First-principles data

According to DD-r2SCANH with spin-orbit coupling, triclinic SrSiO<sub>3</sub> [P-1, triclinic] has an E<sub>g</sub>^dir − E<sub>g</sub> (DD-r2SCANH) of 0.00 eV.

At the r2SCAN with independent particles and HSE06's gap, at long wavelengths level, orthorhombic SrZnO<sub>2</sub> [Pnma, orthorhombic] (gap: HSE06, wavelength: 589, thickness: 500) shows a static refractive index in the independent-particle approximation of 1.90 and an independent-particle birefringence Δn in the long-wavelength limit of 0.040.

According to r2SCAN+rVV10, tetragonal KInTe<sub>2</sub> [I4/mcm, tetragonal] has a calculated minimum vertical gap between the valence and conduction bands of 1.54 eV.

According to DFT-r2SCAN, the tetragonal Cu<sub>8</sub>AgAl<sub>27</sub>As<sub>18</sub>Se<sub>18</sub> (100) surface [P-4m2, tetragonal] (remark: may be polar) has a surface formation energy of 0.7 J m-2.